DFT results

WAlO4 (space group C2/m) by DFT (PBEsol) -> energy of formation -2.6 eV/atom
ordered YCuGe$_{0.5}$Sn$_{0.5}$ (space group No. 156) by DFT-LDA (remark: doubtful: it includes the strain energy of another functional's geometry) -> energy of formation -0.7 eV/atom
CdAt2 (space group P-3m1), sheet, 1 layer by PET-MAD-S 1.6 (machine-learned potential) (remark: doubtful: it includes the strain energy of another functional's geometry) -> energy of formation -0.7 eV/atom
V$_5$Cr$_6$MoGe$_4$ (space group No. 5) by MACE-MPA-0 (machine-learned potential) -> energy of formation -0.3 eV/atom
KCdFCl$_2$ (space group No. 11) by DFT (r2SCAN) -> energy of formation -2.0 eV/atom
ordered Cd$_{0.25}$Hg$_{0.25}$Zn$_{0.5}$SnSb$_2$ (space group No. 5) by DFT (PBEsol) -> energy of formation 0.0 eV/atom
Y$_2$Sc$_3$ (space group No. 139) by DFT (PBEsol) -> energy of formation 0.1 eV/atom
MgAl$_2$Se$_2$Te$_2$ (space group No. 5) by DFT (PBEsol) -> energy of formation -0.7 eV/atom
V$_3$Si$_2$ (space group No. 127) by MS1 (remark: doubtful: it includes the strain energy of another functional's geometry) -> energy of formation -0.4 eV/atom
Sr4SiGeO8 (space group Pc) by DFT (r2SCAN) -> energy of formation -3.0 eV/atom
Hf$_2$TaGe$_6$ (space group No. 21) by r²SCAN+SOC (remark: doubtful: it includes the strain energy of another functional's geometry) -> energy of formation -0.4 eV/atom
Hf$_2$Al (space group No. 140) by DFT (PBEsol) -> energy of formation -0.3 eV/atom